As2TeSe2 (C2/m), (100) surface by DFT-r2SCAN => surface energy 0.07 J/m2
monoclinic Mg2Ge2As3P (#5), carriers: holes, per-atom: 0.1 by DFT-PBEsol => superconducting transition temperature at a doping of 0.1 holes per atom 6.9 K, Tc (anisotropic, 0.1 holes/atom) 7.6 K, electron-phonon coupling strength at a hole concentration of 0.1 per atom 0.95, Allen–Dynes logarithmic average frequency (0.1 holes/atom) 9.7 meV